Compound  Symmetry  Case  Theory  Result
SiBrCl  P21/m  temperature: 300, carriers: holes, doping: 19  r2SCAN meta-GGA  AMSET hole mobility along the second-best axis at 300 K 5 cm²/Vs; relative contribution of polar optical phonons to hole scattering in the pure crystal at 300 K 91 %; hole mobility at p = 10¹⁹ cm⁻³ and 300 K (AMSET) 17 cm²/Vs; AMSET-predicted p-type electrical conductivity at a carrier density of 10¹⁹ cm⁻³ and T = 300 K 27 S/cm; figure of merit zT at 300 K and optimal hole doping, using an assumed value of κl 0.27; hole deformation potential 1.6 eV
AlCuSSe  #24  temperature: 300, bands: hse06, carriers: holes, doping: 19  AMSET (r2SCAN's bands fitted to HSE06's, with spin-orbit coupling)  AMSET hole mobility along the second-best axis at 300 K 45 cm²/Vs; relative contribution of polar optical phonons to hole scattering in the pure crystal at 300 K 96 %; 1/τ_POP (holes, pure crystal, 300 K) 31.1 per ps; Seebeck coefficient calculated with AMSET at 300 K and a hole concentration of 10¹⁹ cm⁻³ 329 uV/K
tetragonal O₃PbTi  -  temperature: 300, carriers: holes, doping: 19  r2SCAN meta-GGA  AMSET hole mobility along the second-best axis at 300 K 57 cm²/Vs; relative contribution of polar optical phonons to hole scattering in the pure crystal at 300 K 72 %; 1/τ_POP (holes, pure crystal, 300 K) 44.2 per ps; hole mobility at p = 10¹⁹ cm⁻³ and 300 K (AMSET) 77 cm²/Vs; AMSET-predicted p-type electrical conductivity at a carrier density of 10¹⁹ cm⁻³ and T = 300 K 123 S/cm; figure of merit zT at 300 K and optimal hole doping, using an assumed value of κl 0.28
AgI  #225  temperature: 300, carriers: holes, doping: 19  r2SCAN meta-GGA  AMSET hole mobility along the second-best axis at 300 K 23 cm²/Vs; relative contribution of polar optical phonons to hole scattering in the pure crystal at 300 K 97 %; hole mobility at p = 10¹⁹ cm⁻³ and 300 K (AMSET) 72 cm²/Vs; AMSET-predicted p-type electrical conductivity at a carrier density of 10¹⁹ cm⁻³ and T = 300 K 116 S/cm; figure of merit zT at 300 K and optimal hole doping, using an assumed value of κl 0.53; hole deformation potential 3.8 eV